First-principles data

With transition-state theory on r2SCAN+rVV10, we obtain for the reaction [C5H13O2Si]* + Ru(dmbd)(CO)3 → [C5H13O2Si]Ru(dmbd)(CO)2* + CO (Ru(dmbd)(CO)3 = tricarbonyl(2,3-dimethylbutadiene)ruthenium) at a full inhibitor layer of trimethoxy(propyl)silane (bound by Si(nPr)(OMe)3 + H* → SiC5H13O2* + CH4O; 2.8 per nm²), less one molecule per cell, on amorphous SiO2 with 4.1 OH per 100 Å² of surface (1.45 nm² surface unit cell, gas-phase pressure of 10 Pa) (remark: not checked against measurements; an unconfirmed saddle; one patch of a glass that a learned potential made; the slab has a lower form; with estimated vibrations) a log10 of the net rate per site in s⁻¹, ignoring competing reactions (150 °C) of -18.1, a log10 of the net rate per site in s⁻¹, ignoring competing reactions (250 °C) of -15.4 and a log10 of the net rate per site in s⁻¹, ignoring competing reactions (350 °C) of -13.4.

Calculations on the reaction N-H* + Hf(NMe2)4 → N-Hf(NMe2)3* + HNMe2 (Hf(NMe2)4 = tetrakis(dimethylamido)hafnium) at a full inhibitor layer of butyltrihydroxysilane (bound by Si(nBu)(OH)3 + NH2* → SiC4H11O3* + NH3; 3.4 per nm²) on NH2/NH-terminated amorphous Si3N4 (4.3 NH2/nm², 4.3 NH/nm²) (1.16 nm² surface unit cell, gas-phase pressure of 10 Pa) with transition-state theory on HSE06-D3(BJ)//r2SCAN+rVV10 (remark: not checked against measurements; from a constrained structure, not a true saddle; its edge-sharing tetrahedra may be unusually reactive; one patch of a glass that a learned potential made; the final products' energy is unknown; the slab has a lower form; with estimated vibrations) yield a log10 of the net rate per site in s⁻¹, ignoring competing reactions (150 °C) of -82.9, a log10 of the net rate per site in s⁻¹, ignoring competing reactions (250 °C) of -68.3 and a log10 of the net rate per site in s⁻¹, ignoring competing reactions (350 °C) of -58.4.